DFT results

An O atom (of a hydroxyl; neighbours In at 2.15 Å (which has 5 O), Zn at 2.30 Å (5 O), In at 2.42 Å (5 O); H at 0.974 Å; 0.97 Å from the defect) at interstitial H (charge +1; as a hydroxyl; nearest metals Zn at 2.6 Å, In at 2.6 Å, In at 2.7 Å, Zn at 2.9 Å and Ga at 3.2 Å) in non-crystalline InGaZnO4 formed by cooling at 270 kelvin per picosecond (broadening of 1 eV, energy axis shifted so the ZnO peak matches experiment) was studied in r2SCAN with a full core hole (remark: not checked against measurements; a learned potential made the glass; includes a lasting rearrangement of the glass), where its peak cross-section of the O K-edge absorption (the only peak) equals 1.35 Mb.